Simulation summary

We ran r2SCAN on Al substituting for Sn in SnSi3 (space group C2/m) (1 in 8) (remark: doubtful: it includes the strain energy of another functional's geometry) and found that its energy of substitution is -0.55 eV.

We ran TPSS on Ga substituting for Ge (site 2 of 2) in Zr3Ge3N8 (space group C2) (1 in 6) (remark: doubtful: it includes the strain energy of another functional's geometry) and found that its energy of substitution is 0.54 eV.

When Sr_La in LaPt5 (space group P6/mmm) (1 in 6) is calculated with r2SCAN (remark: doubtful: it includes the strain energy of another functional's geometry), the energy of substitution is 1.42 eV.

We ran rev-vdW-DF2 on Au_Pd in Pd (1 in 27) (remark: doubtful: it includes the strain energy of another functional's geometry) and found that its energy of substitution is -0.15 eV.

We ran PBEsol on Bi substituting for Zr in ZrO2 (space group Ccce) (under +2% of biaxial strain in the (110) plane, 1 in 8) and found that its energy of substitution is 7.95 eV.

We ran PBE on O_B in LuNi2B2C (space group I4/mmm) (1 in 10) (remark: doubtful: it includes the strain energy of another functional's geometry) and found that its energy of substitution is 1.41 eV.

When Sb_Te (site 4 of 5) in Cd2Mn3Te5 (space group Cm) (1 in 15) is calculated with r2SCAN (remark: not the ground state; doubtful: it includes the strain energy of another functional's geometry), the energy of substitution is 1.51 eV.

We ran r2SCAN on Al_Zn (site 4 of 4) in ordered Mg0.375Zn0.625O (space group Cm) (1 in 10) and found that its energy of substitution is -2.39 eV.

When Cl_S in LiScS2 (space group R-3m) (1 in 14) is calculated with PBE, the energy of substitution is 0.09 eV.

When Sb substituting for Ge (site 1 of 4) in SnGe4Si7 (space group P1) (1 in 8) is calculated with PBE (remark: doubtful), the energy of substitution is 0.84 eV.

We ran PBEsol on Ge_Ga (6-fold site) in Ga3Te4 (space group I41/amd) (1 in 12) and found that its energy of substitution is 0.32 eV.

We ran MACE-MPA-0 (machine-learned potential) on Cd_Ga in Cu2GaAlO4 (space group P-3m1) (1 in 4) and found that its energy of substitution is 3.61 eV.